Simulation summary

formula; symmetry; method; real part of the dielectric constant at a wavelength of 633 nm; imaginary part of the dielectric function at 633 nm
Sc4Pd2CuAl; R-3m; r2SCAN; -1.6; 8.7
Al1 Co1 Pd1 Ti1; F4̄3m, #216; r2SCAN; 9.5; 21
Cu4 Mg2 Y1; I4/mmm, #139; r2SCAN; -12; 11
WMoCr; P3m1; r2SCAN; 4.8; 31